Calculated properties

| Formula | System | Theory | Remark | Result |
|---|---|---|---|---|
| Rh atom occupying an Ti site in amorphous TiSi | averaged over sites | RPBE on r2SCAN geometries | not checked against measurements; a learned potential made the glass; some hops don't start from their lowest state; some hops differ from the host atom's; sites were chosen for an easy hop of the host's atom | binding energy to a neighbouring Ti vacancy (positive if they attract) -0.30 eV; activation energy of the vacancy hop relative to Ti's own (barrier difference less binding) 0.09 eV |
| Li atom occupying an Ti site in amorphous Ti38B25N37 | averaged over sites | PBEsol on r2SCAN geometries | not checked against measurements; a learned potential made the glass; some hops don't start from their lowest state; only 2 sites gave a value; sites were chosen for an easy hop of the host's atom | binding energy to a neighbouring Ti vacancy (positive if they attract) 0.01 eV; barrier to hop into a neighbouring Ti vacancy 0.18 eV; activation energy of the vacancy hop relative to Ti's own (barrier difference less binding) -1.17 eV |
| Ir atom occupying an Ti site in amorphous TiN | averaged over sites | RPBE on r2SCAN geometries | not checked against measurements; a learned potential made the glass; only 1 site gave a value; sites were chosen for an easy hop of the host's atom | binding energy to a neighbouring Ti vacancy (positive if they attract) -0.01 eV; activation energy of the vacancy hop relative to Ti's own (barrier difference less binding) 0.06 eV |